According to r²SCAN, Mo$_{2}$EuTlO$_{8}$ in P4/nnc has a heat of formation of -2.29 eV/atom.

At the r²SCAN level, Sr2IrZn3Ge4 in P-4m2 shows a heat of formation of -0.40 eV/atom.

At the r²SCAN level, CuBeAsO4 in I-4 shows a heat of formation of -1.58 eV/atom.

At the r²SCAN level, La3Cu2Zn2As4 in P-3m1 shows a heat of formation of -0.95 eV/atom.